Simulation summary

crystal & symmetry & theory & static dielectric constant κ \\
\hline
CsP4N7 & Pnma & r2SCAN & 8.3 \\